Calculated properties

With HSE06 on r2SCAN geometries, we obtain for an O atom (bonded to 1 In, 2 Ga and 1 Zn; to 2 Ga and 1 Zn without the defect; 3.69 Å from the defect) at interstitial H (charge -1; as H on metal; nearest metals In at 1.7 Å, Ga at 1.9 Å, Ga at 2.9 Å, In at 3.4 Å and In at 3.5 Å) in InGaZnO4 in the amorphous phase (remark: such values missed their lab check; a learned potential made the glass; usually not the lowest form at this charge) a quadrupole coupling C_Q of ¹⁷O of 1.46 MHz.